r2SCAN+rVV10 predicts that WCl6 adsorbate on the (0001) surface of α-quartz SiO2 with a geminal silanol coverage of 9.7 per nm² (undissociated, 0.70 molecules/nm²) (remark: this method missed its lab check) has an electronic adsorption energy ΔE_ads, exothermic negative of -0.44 eV.